DFT results

| compound | case | theory | remark | Ru–N distance in the transition state, breaking bond [Å] | absolute value of the transition-state imaginary frequency, frozen slab [1/cm] | Q_ads^TS (Bader, net) [e] | ZPE difference between transition state and initial state [eV] |
|---|---|---|---|---|---|---|---|
| the reaction Ru(Me-amd)2(CO)2* → Ru(Me-amd)(CO)2* + Me-amd* on Al-terminated RuAl(100) precovered with 13.6 H per nm² | 1.61 nm² cell, Me-amd: N,N'-dimethylacetamidinate | rev-vdW-DF2 | the barrier may be far too high, as the path may not begin at the reactant's lowest pose; DFT didn't follow the whole path | 2.21 | 81 | -1.76 | 0.01 |